Calculated properties

Compound & Space group & Case & Functional & Remark & Ionization energy [eV] \\
\hline
ZrSnS$_{4}$ & - & two-dimensional structure & DFT (PBE) & - & 6.5 \\
Sb6Se2Te7 & C2/m & sheet, 1 layer & r2SCAN+D3(BJ) & - & 5.2 \\
KSbS2 & C2/c & (001) surface, 5.9 Å film & HSE06@PBE & - & 5.4 \\
(11$\bar{2}$0) InBP$_{2}$ surface & R3m, no. 160 & film thickness 7.3 Å & DFT (PBEsol) & - & 5.0 \\
BiSbSe$_{2}$Te & R3m, no. 160 & two-dimensional structure, 2 layers thick & HSE03 & doubtful: the run may have ended in a false, metastable or unconverged electronic or spin state & 5.6 \\
(1 1 0) MgCO$_{3}$ surface & Pnma, no. 62 & film thickness 4.7 Å & DFT-LDA & - & 6.8 \\
Sn2SiGe3 & P3m1 & (11-20) surface, 8.4 Å film, hydrogen-capped & PBE+D3 & - & 4.2 \\
(0 0 1) SnCdNa$_{2}$S$_{4}$ surface & I$\bar{4}$2m, no. 121 & film thickness 6.6 Å & DFT (PBE) & - & 6.3 \\
(11$\bar{2}$0) ordered ZnSe$_{0.5}$Te$_{0.5}$ surface & P3m1, no. 156 & film thickness 4.1 Å & HSE06@PBE & - & 6.4 \\
In2GaSe2S & Cm & sheet, 2 layers & HSE06@PBE & - & 6.1 \\
(1 1 0) SnTiSe$_{4}$ surface & Imma, no. 74 & film thickness 7.8 Å & DFT (PBEsol) & - & 5.7 \\
(0 0 1) Y$_{2}$O$_{3}$ surface & P$\bar{4}$2$_{1}$c, no. 114 & film thickness 11.7 Å & optB88-vdW & - & 4.1 \\
(11$\bar{2}$0) AlGa$_{2}$N$_{3}$ surface & P3m1, no. 156 & film thickness 9.5 Å & RPBE & - & 5.5 \\
(1 0 0) ordered In$_{0.25}$Ga$_{0.25}$Al$_{0.5}$N surface & I$\bar{4}$, no. 82 & film thickness 6.8 Å & DFT (PBE) & - & 4.7 \\
Al4TeSeO2 & - & sheet & MS2 & doubtful & 4.1 \\
BeZnSe2 & P3m1 & (11-20) surface, 7.7 Å film & HSE06@PBE & - & 6.6 \\
(1 0 0) In$_{3}$PAsSb surface & Imm2, no. 44 & film thickness 10.9 Å & HSE06 hybrid DFT & - & 5.0 \\
Sn2PtS4Se2 & - & P substituting for Se in a sheet, 1 in 6 & DFT (PBE) & - & 6.0 \\
(0 1 0) HfSiO$_{4}$ surface & Cmmm, no. 65 & film thickness 9.8 Å & HSE06@PBE & - & 8.0 \\
WMoSe4 & Pmma & sheet, 2 layers & rev-vdW-DF2 & - & 5.2 \\
(1 0 0) ordered In$_{0.4}$Ga$_{0.6}$As surface & I$\bar{4}$m2, no. 119 & film thickness 8.2 Å & DFT (PBEsol) & - & 4.9 \\
(0 1 0) Ga$_{2}$InAs$_{3}$ surface & Imm2, no. 44 & film thickness 12.5 Å & PBE+D3 & - & 4.8 \\
(0 1 0) NiPdCs$_{4}$Sb$_{4}$ surface & C2/m, no. 12 & film thickness 15.1 Å & DFT (PBE) & doubtful: the cells may differ in a second way, such as a distortion that only some of them made, so their differences needn't come from the stated change & 2.5 \\
(1 1 0) zinc-blende Si$_{0.5}$Ge$_{0.5}$ surface & - & 13.8 Å layer with hydrogen surface passivation & DFT (PBE) & - & 4.5 \\